Computed values

[r²SCAN+rVV10] In₂GeTe in I4̄2d: average phonon wavenumber = 123 cm-1, Debye temperature from the mean phonon frequency = 236 K, largest phonon DOS gap = 32 cm-1, zero-point energy correction = 22.9 meV per atom, specific isochoric heat capacity cv at T = 298 K = 0.224 J/g·K
[r2SCAN meta-GGA] Ca₂PtN₂ in I4/mmm: average phonon wavenumber = 281 cm-1, Debye temperature from the mean phonon frequency = 539 K, largest phonon DOS gap = 243 cm-1, zero-point energy correction = 52.2 meV per atom, specific isochoric heat capacity cv at T = 298 K = 0.344 J/g·K
[r²SCAN+U] CaVP4O12 in C2/c: average vibrational frequency of the calcium atoms = 228 cm-1, average vibrational frequency of the vanadium atoms = 256 cm-1, average vibrational frequency of the phosphorus atoms = 642 cm-1, average vibrational frequency of the oxygen atoms = 528 cm-1
[r2SCAN meta-GGA] LaY₃V₄O₁₆ in C222: average vibrational frequency of the lanthanum atoms = 149 cm-1, average vibrational frequency of the yttrium atoms = 175 cm-1, average vibrational frequency of the vanadium atoms = 429 cm-1, average vibrational frequency of the oxygen atoms = 426 cm-1
[r2SCAN meta-GGA] KNa₂GaO₃ in Pnma: average vibrational frequency of the potassium atoms = 134 cm-1, average vibrational frequency of the sodium atoms = 203 cm-1, average vibrational frequency of the gallium atoms = 252 cm-1, average vibrational frequency of the oxygen atoms = 373 cm-1
[r2SCAN meta-GGA] Cu3AuS2 in P1: average vibrational frequency of the copper atoms = 123 cm-1, average vibrational frequency of the gold atoms = 75 cm-1, average vibrational frequency of the sulfur atoms = 288 cm-1
[r2SCAN meta-GGA] Fe3Ge2 in R-3m: average vibrational frequency of the iron atoms = 215 cm-1, average vibrational frequency of the germanium atoms = 171 cm-1
[r²SCAN+U] Ca₂MnSbO₆ in P1̄: average vibrational frequency of the calcium atoms = 216 cm-1, average vibrational frequency of the manganese atoms = 276 cm-1, average vibrational frequency of the antimony atoms = 243 cm-1, average vibrational frequency of the oxygen atoms = 421 cm-1
[r2SCAN meta-GGA] lambda-neodymium orthoborate: average vibrational frequency of the neodymium atoms = 135 cm-1, average vibrational frequency of the boron atoms = 919 cm-1, average vibrational frequency of the oxygen atoms = 478 cm-1
[r²SCAN+rVV10] ordered Hg₀.₅Zn₀.₅Te in Pmn2₁: average vibrational frequency of the mercury atoms = 60 cm-1, average vibrational frequency of the zinc atoms = 135 cm-1, average vibrational frequency of the tellurium atoms = 113 cm-1
[r2SCAN meta-GGA] Mn₂TiSe₄ in Cm: average vibrational frequency of the manganese atoms = 136 cm-1, average vibrational frequency of the titanium atoms = 173 cm-1, average vibrational frequency of the selenium atoms = 138 cm-1
[r²SCAN+U] SrMnO₄ (strontium manganate(VI)) in P2₁/c: average vibrational frequency of the strontium atoms = 118 cm-1, average vibrational frequency of the manganese atoms = 403 cm-1, average vibrational frequency of the oxygen atoms = 411 cm-1